Calculated properties

r2SCAN meta-GGA gives AlAs (F-43m) with 6.25% of the As atoms replaced by S (1.4×10²¹ cm⁻³) (host at its undoped r2SCAN lattice constants, with an ordered array of neutral impurities) (remark: not checked against measurements) an average relative change in lattice parameter for an unconstrained cell of -0.365 %, a solute lattice expansion coefficient (linear strain per solute number density) of -2.67 Å³ and a calculated bandgap variation arising from impurity-induced lattice strain alone of -0.017 eV.
G0W0@ωB97X-D3(BJ)//ωB97X-D3(BJ) predicts that gaseous TaCl3I (name: trichloroiodotantalum) (remark: not checked against measurements) has a BE of occupied level 1 (levels counted from the highest, degeneracies grouped) of 7.3 eV, a BE of occupied level 2 (levels counted from the highest, degeneracies grouped) of 10.4 eV, a BE of occupied level 3 (levels counted from the highest, degeneracies grouped) of 10.7 eV, a BE of occupied level 4 (levels counted from the highest, degeneracies grouped) of 11.8 eV, a BE of occupied level 5 (levels counted from the highest, degeneracies grouped) of 12.0 eV and a BE of occupied level 6 (levels counted from the highest, degeneracies grouped) of 12.5 eV.
LAK on r2SCAN geometries gives 4H-SiC:Be (P63mc, [Be] = 1.3×10²¹ cm⁻³, 2.78% of C sites) (ordered array of neutral impurities on quasi-cubic (k) sites, 4 nearest-neighbor Si, pure host's r2SCAN lattice, local symmetry 3m, spin-orbit coupling neglected) (remark: not checked against measurements; another form is close in energy, and other methods may prefer it; the valence band edge is ill-defined) a calculated band center of the lowest spin-minority impurity band in the band gap, measured from the valence band maximum of 0.85 eV, a calculated lowest minority-spin in-gap impurity band, lower edge relative to the valence band maximum of 0.72 eV, a calculated top of the lowest minority-spin impurity band in the gap above the valence band edge of 0.99 eV, a degree of occupation of the lowest minority-spin impurity band in the forbidden gap of 95 %, a fraction on Be of the lowest minority-spin impurity band in the gap of 28 % and a lowest minority-spin in-gap IB weight on Be's neighbors of 30 %.
HSE06 hybrid DFT gives tetragonal (P42/nmc) Hf0.5Zr0.5O2 with La on 12.5% of the cation sites and Mo on 6.25% of the cation sites (stress-free, one quasi-random Hf13Zr13La4Mo2O64 cell) (remark: not checked against measurements; the tetragonal cell is distorted, and is tetragonal only on average) a mean optical dielectric constant of 4.55.
r2SCAN+rVV10 gives monoclinic P21/c HfO2 (001) sandwiched between O-terminated RuO2(100) electrodes under short-circuit conditions (8 cation planes thick, clamped to the polar phase's lattice, twofold axis a along the polar phase's long axis, rutile RuO2 strained to fit the film, single domain, at the narrower of its two interfaces) (remark: not checked against measurements; an electrode reconstructed; an interface reacted; the film reconstructed here) an areal density of Hf(film)–Ru(electrode) contacts of 15.3 per nm², a shortest Hf(film)–Ru(electrode) distance of 2.78 Å and an average length of interfacial contacts between Hf atoms of the film and Ru atoms of the electrode of 3.38 Å.
HSE06 on r2SCAN geometries gives an O atom (neighbours Zn at 2.05 Å (which has 5 O), In at 2.13 Å (6 O), In at 2.14 Å (6 O), In at 2.28 Å (6 O); 2.55 Å from the defect) at an O vacancy holding one H (charge -1; as H on metal; the missing O was bonded to 1 In and 3 Zn; nearest metals Zn at 1.3 Å, In at 2.0 Å, Zn at 2.1 Å, Zn at 2.3 Å and Zn at 3.1 Å) in amorphous In-Zn-O with In:Zn = 1:3 (remark: such values missed their lab check; a learned potential made the glass; it may ionize in a larger cell; metals trap two of the electrons, and in HSE06 such forms are almost never as stable as charge +1) a ¹⁷O NMR quadrupolar coupling parameter C_Q of 2.75 MHz and a quadrupole asymmetry parameter η of 0.54.
r2SCAN with a full core hole gives an O atom (of a hydroxyl; neighbours Ga at 1.89 Å (which has 4 O), Ga at 1.97 Å (5 O); H at 0.984 Å; 0.98 Å from the defect) at interstitial H (charge +1; as a hydroxyl; nearest metals Ga at 2.3 Å, Ga at 2.4 Å, In at 2.8 Å, Ga at 2.9 Å and In at 3.0 Å) in In-Ga-Zn oxide (amorphous, 1:2:1 metal atomic ratio) (remark: such values missed their lab check; a learned potential made the glass; includes a lasting rearrangement of the glass) an O K-edge onset energy relative to that of the same atom in the defect-free cell of 1.80 eV and an O K-edge NEXAFS centroid shift referenced to the same atom without the defect of 0.82 eV.
DFT (PBEsol) predicts that a single Co adatom on the Ru(0001) surface whose outermost layer is one-quarter Cr (remark: the added element's arrangement is assumed) has a nearest-neighbour distance to Ru at the saddle point for the most facile hop of 2.29 Å, a perpendicular height at the transition state for the most favourable hop, referenced to the clean surface's highest atom of 1.78 Å, a net atomic charge from Bader analysis at the saddle of the easiest hop of 0.09 e and a magnitude of the adatom's Hirshfeld spin moment at the transition state of the lowest-barrier hop of 1.93 μ_B.
HISS predicts that the complex formed by a Cu interstitial and C replacing O in alpha-quartz silicon(IV) oxide (total magnetization (μB): 1 for q = -2, 0 for q = -3, metastable minimum for q = -3) (remark: one charge is never the lowest (negative U); an unsure charge correction; this method missed its lab check) has a trap level Et − Ev (2-/3-) of 7.99 eV and a trap depth Ec − Et (2-/3-) of 0.99 eV.
rev-vdW-DF2 predicts that H(ads) on Mo3Si(110) (Si termination, F precoverage 17.7 nm⁻²) (supercell area of 1.35 nm²) (remark: this method missed its lab check on clean surfaces; the surface itself rearranges) has a ΔE_form, H2(g) reference of 0.08 eV and a ΔE_ads relative to the clean surface (positive = weaker adsorption) of 0.16 eV.
rev-vdW-DF2 predicts that atomic I adsorbed on Si-terminated IrSi(011) (axes b < a < c) precovered with 7.6 Si per nm² (1.57 nm² cell) (remark: the surface itself rearranges) has a total net Bader charge summed over the adsorbate atoms of -0.45 e, a work function change upon adsorption, ΔΦ of 0.01 eV and a highest harmonic vibrational frequency of the adsorbate of 133 cm^-1.
binary-encounter-Bethe (BEB) theory on G0W0 levels//ωB97X-D3(BJ) predicts that gaseous CI (name: iodomethylidyne radical) (remark: this method missed its lab check) has a maximum total electron-impact ionization cross section of 7.27 Å².
HSE06 hybrid DFT predicts that an O-vacancy–2F complex near the interface of an orthorhombic HfO2(100) layer on amorphous SiO2 (offset 0.7 Å from interface no. 1 toward the interior of the orthorhombic HfO2) (remark: one site in one model) has a net spin magnetic moment in charge state -2 of 0.00 μ_B.
HSE06 hybrid DFT predicts that the complex formed by P replacing N and Fe replacing Ga in alpha-gallium mononitride (charge -1, spin 2, about Cs symmetry, nucleus: Ga with 4 N at 1.90 to 1.96 Å, 3.27 Å from the atom with the most spin, mean of 2 alike) has a ⁶⁹Ga quadrupolar coupling constant CQ of -16.3 MHz, a η of 0.26, a N↑ − N↓ in the atom's Voronoi cell of 0.005 electrons, a l = 0 projected spin population in the atom's PAW sphere of 0.002 electrons, a p contribution to the site's PAW-sphere spin magnetisation of 0.002 electrons and a d-orbital spin population in the atom's PAW sphere of 0.002 electrons.
PBEsol on r2SCAN geometries predicts that Sn on N's site in V2N (P-31m) (the lowest of the inequivalent sites, rich limits set by the pure elements or spontaneous vacancies, ignoring other compounds) (remark: not checked against measurements) has a dissolution energy of Sn from bulk Sn (V-rich) of 5.99 eV and a dissolution energy of Sn from bulk Sn (N-rich) of 9.37 eV.
HISS + one-dimensional multiphonon theory with HSE06 coupling gives Ge on Y's site in cubic Y2O3 (Ia-3) (on the Y site with 6 O neighbours at a mean 2.28 Å, net spin 1 μB at charge -2 and 0 μB at charge -3) (remark: such values missed their lab check badly, and real capture can be far faster) an electron capture cross-section σn at room temperature via direct multiphonon emission, defect charge q = -2 before capture of 9.3e-21 cm².